Simulation summary

Crystal; Space group; Case; Method; Arrhenius activation energy of copper diffusivity in the pristine bulk crystal from MD simulations using a DFT-corrected machine-learning potential [eV]
Cu5Zn2Sc2S8; Pm; element: Cu, temperature: 600, vacancies: 0; PET-MAD corrected by r²SCAN, by classical dynamics; 0.31
KCuSc₂Te₄; P2/m, no. 10; -; PET-MAD corrected by r²SCAN+rVV10, by classical dynamics; 0.53
BiCuS₂; P3m1, no. 156; element: Cu, temperature: 600, vacancies: 0; PET-MAD corrected by r²SCAN, by classical dynamics; 0.41
Rb2Cu9S6; P2; -; PET-MAD corrected by r²SCAN, by classical dynamics; 0.40